Crystal  Symmetry  System  Theory  Remark  Result
Ta2AgAl5  P4/mmm  Ga substitutional on Al (next to 2 Ag, 6 Al and 4 Ta), 1 in 20  GGA-PBEsol  -  density of states within about 0.4 eV of the Fermi level 0.516 states/eV per atom
Si2CGe  Pmn21  In substitutional on Si (3-fold site), 6.25% In  GGA-PBEsol  -  density of states within about 0.4 eV of the Fermi level 0.092 states/eV per atom
pyrite-type NiAs2  -  neutral Ni-site vacancy, 24-atom cell  DFT-LDA  -  density of states within about 0.4 eV of the Fermi level 0.436 states/eV per atom
WN  P63mc  -  RPBE  -  density of states within about 0.4 eV of the Fermi level 0.657 states/eV per atom
IrMoO5  Pm  -  DFT-LDA  -  density of states within about 0.4 eV of the Fermi level 0.304 states/eV per atom
Hf2CN  R-3m  Zr substitutional on Hf (next to 3 C and 3 N), 25% Zr  DFT-LDA  -  density of states within about 0.4 eV of the Fermi level 0.243 states/eV per atom
WSiC2  P3m1  -  DFT-LDA  -  density of states within about 0.4 eV of the Fermi level 0.346 states/eV per atom
C15 HfV2  Fd-3m  -  GGA-PBEsol  doubtful  density of states within about 0.4 eV of the Fermi level 1.790 states/eV per atom
CdSn2Te3  P-3m1  neutral antisite Sn on the Cd sublattice, 24-atom cell  GGA-PBE  doubtful  density of states within about 0.4 eV of the Fermi level 0.189 states/eV per atom
orthorhombic PtSi  -  Ge substitutional on Si, 6.25% Ge  r2SCAN meta-GGA  -  density of states within about 0.4 eV of the Fermi level 0.232 states/eV per atom
CrMn2GaN  Pmm2  -  DFT-LDA  -  density of states within about 0.4 eV of the Fermi level 0.995 states/eV per atom; spin polarisation near the Fermi level 2.79 %; largest spin moment on one atom 0.961 μB
NaSn5  P-421m  Cd substitutional on Na, 1 in 4  DFT-LDA  -  density of states within about 0.4 eV of the Fermi level 0.286 states/eV per atom
SrPd2Ge2  I4/mmm  -  optB88-vdW  -  density of states within about 0.4 eV of the Fermi level 0.546 states/eV per atom
NbWS3Se  -  neutral Nb-site vacancy in a sheet, 36-atom cell  r2SCAN meta-GGA  doubtful  density of states within about 0.4 eV of the Fermi level 0.463 states/eV per atom
TiHf2NbO8  C2/m  F substitutional on O (next to 2 Hf and 1 Nb), 12.5% F  DFT-LDA  doubtful: the average over energy may be far from the value at the Fermi level itself, and can even change the other way  density of states within about 0.4 eV of the Fermi level 0.363 states/eV per atom
ZrTiS2Se2  Pm  Cl substitutional on S (next to 1 Ti and 2 Zr), 1 in 8  DFT-LDA  -  density of states within about 0.4 eV of the Fermi level 0.243 states/eV per atom